gaseous Al(OSiH3), name: (siloxo)aluminium by B2GP-PLYP-D3(BJ)//ωB97X-D3(BJ) (remark: not checked against measurements) => vertical ionization potential 9.00 eV, first adiabatic ionization energy 8.79 eV